Simulation summary

At the rev-vdW-DF2 level, the band of the antisymmetric Si-O stretch of O bonded to two Si (one mode per cell) at the reacting site before the step O-SiMe3* + ZrCp(NMe2)3 → O-Zr(C5H5)(NMe2)2* + SiMe3(NMe2) (earlier: SiMe3(NMe2) binds at O-H and loses NMe2 as HNMe2) on hydroxylated α-cristobalite SiO2(101) (single silanols, 4.9 OH/nm²) (1.6 nm² cell) (remark: not checked against measurements) shows an infrared intensity I_⊥ (per cell, field perpendicular to the surface plane) of 300 km/mol.